First-principles data

Formula & Symmetry & Case & Functional & Remark & Electron effective mass [m_e] \\
\hline
LiCa4GaAs4 & Cm & - & GGA-PBE & doubtful: the gap is so narrow that the bands may be inverted & 0.13 \\
octalithium plumbate (Li8PbO6) & R-3 & +2.25% [1-100]/[0001] shear strain & GGA-PBEsol & - & 0.67 \\
SrPbO2 & P4/mmm & - & GGA-PBE & - & 0.12 \\
Li2PdSe2 & Immm & - & GGA-PBEsol & doubtful: the gap is so narrow that the bands may be inverted & 0.28 \\